Calculated properties

a-InGaZnO (In:Ga:Zn = 10:1:1), In atom (bonded to 6 O; 3.84 Å from the defect) at an O vacancy holding one H (charge -1; as H on metal; the missing O was bonded to 3 In; nearest metals Ga at 1.6 Å, In at 2.1 Å, In at 2.1 Å, In at 2.2 Å and In at 3.9 Å) by LAK on r2SCAN geometries (remark: such values missed their lab check, which had only other elements; a learned potential made the glass; it may ionize in a larger cell; metals trap two of the electrons, and in HSE06 such forms are almost never as stable as charge +1) => ¹¹⁵In nuclear quadrupole coupling constant (C_Q) 172 MHz
methylated amorphous SiO2 (a model of SiOCH), with 2.8 Si-CH3 and 1.4 OH per nm², carrying the product of O-H* + Ru(cymene)(chd) → O-Ru(cymene)(chd·H)*, reaction Ru(cymene)(chd·H)* + H2 → RuH(cymene)* + chd·H2, cell footprint 1.45 nm², gas pressure set to 10 Pa by transition-state theory on rev-vdW-DF2//r2SCAN+rVV10 (remark: not checked against measurements; a higher saddle may lie on the way; a lower path may exist; one patch of a glass that a learned potential made; the slab may have a lower form) => log10 of the net rate per site in s⁻¹ at 150 °C, ignoring competing reactions -4.3, log10 of the net rate per site in s⁻¹ at 250 °C, ignoring competing reactions -2.7, log10 of the net rate per site in s⁻¹ at 350 °C, ignoring competing reactions -1.7, log10 of the net rate per site in s⁻¹ at 450 °C, ignoring competing reactions -0.9
zinc-blende Ge$_{0.5}$Si$_{0.5}$, interstitial phosphorus atom, ordered cell, defect charge +1, defect density 1e20 cm⁻³, scattering by free carriers not included by HSE06 (partly with r2SCAN force constants) + T-matrix and Boltzmann transport (remark: the same calculation in r2SCAN missed its lab check on dopants that give free carriers; from a small supercell, whose images affect the defect strongly; the real, disordered material conducts heat much less well; rough, as an atom is too loosely held to be harmonic) => mean phonon-defect scattering rate τ⁻¹ at 0.5 THz from the force-constant perturbation V$_{K}$ alone 0.0064 ns⁻¹, mean phonon-defect scattering rate τ⁻¹ at 1 THz from the force-constant perturbation V$_{K}$ alone 12 ns⁻¹, mean phonon-defect scattering rate τ⁻¹ at 1.5 THz from the force-constant perturbation V$_{K}$ alone 1.3 ns⁻¹, mean phonon-defect scattering rate τ⁻¹ at 2 THz from the force-constant perturbation V$_{K}$ alone 6.4 ns⁻¹, mean phonon-defect scattering rate τ⁻¹ at 3 THz from the force-constant perturbation V$_{K}$ alone 71 ns⁻¹, mean phonon-defect scattering rate τ⁻¹ at 4 THz from the force-constant perturbation V$_{K}$ alone 130 ns⁻¹
bond-breaking step that turns adsorbed SiCl$_{3}$F into adsorbed SiCl$_{3}$ plus fluorine adatom on Ni/Si-terminated NiSi(111) by rev-vdW-DF2 (remark: this method missed its lab check; the path may rise further; only an estimate, as no saddle converged) => energy barrier for the surface reaction from the adsorbed initial state 1.02 eV, transition-state energy referenced to the vapor-phase reactant 0.63 eV
interstitial H in amorphous In-Ga-Zn oxide (In:Ga:Zn = 3:1:2) by DD-PBE0 (remark: a learned potential made the glass; not checked against measurements; only 8 of 28 sites gave a value; in r2SCAN it would probably ionise first at some sites; a larger cell would probably lower r2SCAN's barrier at most sites) => inter-site standard deviation of the lowest single-step barrier, metal-bound H to hydroxyl, charge -1 0.45 eV
O at the Σ11 (113)[1$\bar{1}$0] symmetric tilt grain boundary of fcc Rh, one segregated atom for every 0.84 nm² of boundary by RPBE (remark: only its sign in r2SCAN was checked against measurements) => change in ideal work of separation per segregant atom, Rice-Wang thermodynamic model, segregant at its most favourable site on either fracture surface (negative if embrittling) -2.91 eV
Si-terminated bare CoSi$_{2}$(111) surface (outermost trilayer Si-Co-Si), O atom (bonded to N, and to Si of the surface) of intact adsorbed N2O, coverage 0.91 × 10¹⁴ cm⁻² by PBEsol ΔSCF on r2SCAN+rVV10 geometries (remark: its lab check passed, but had no case like this; at best metastable, as a reacted form is lower) => O 1s core-level binding energy relative to E$_{F}$ (calibrated against one experimental peak) 531.54 eV
wurtzite Ga0.75Sc0.25N with B on 2.08% of the cation sites, stress-free, one quasi-random Ga35Sc12BN48 cell, single domain by r2SCAN (remark: not checked against measurements) => piezoelectric tensor element e33 1.43 C m⁻², piezoelectric tensor element e31 -0.49 C m⁻², piezoelectric tensor element e15 -0.23 C m⁻², e31,f -1.12 C m⁻²
aluminum nitride AlN, complex formed by a nitrogen vacancy defect and carbon replacing nitrogen, lowest-energy configuration for each charge state by DD-r2SCAN (remark: not checked against measurements) => ε(+/0) − E$_{v}$ 2.00 eV, pressure coefficient of the (+1/0) transition level relative to the valence band maximum -21 meV/GPa, pressure coefficient of the depth of the (+1/0) charge transition level below the conduction band edge 65 meV/GPa
wurtzite AlN with 16.7% Gd on the cation sublattice, film orientation (0001), -1% biaxial strain, single quasi-random Al$_{40}$Gd$_{8}$N$_{48}$ supercell, mono-domain by PBEsol (remark: not checked against measurements) => stiffness tensor element c$_{11}$ 303 GPa, stiffness tensor element c$_{12}$ 142 GPa, stiffness tensor element c$_{13}$ 117 GPa, stiffness tensor element c$_{33}$ 294 GPa, stiffness tensor element c$_{44}$ 80 GPa
gaseous ZrBr4, name: zirconium tetrabromide by binary-encounter-Bethe (BEB) theory on Hartree-Fock orbitals with an ωB97M-V threshold (remark: not checked against measurements; Hartree-Fock's electronic state may differ from DFT's) => maximum total EI cross section 18.8 Å², position of the maximum in the electron ionisation cross-section 64 eV
nickel telluride NiTe [R$\bar{3}$m, no. 166] by RPBE + Boltzmann transport with electron-phonon scattering (remark: the same calculation in r2SCAN missed its lab check; without dispersion, so weakly bound layers or chains may lie too far apart) => ρ$_{a}$(295 K), phonon-limited 25.4 uOhm cm, ρ$_{c}$(295 K), phonon-limited 95.9 uOhm cm, phonon-limited resistivity 3/Tr(σ) at 295 K 33.7 uOhm cm, phonon-limited electron mean free path at 295 K, calculated as ρλ divided by the phonon-limited resistivity 3.59 nm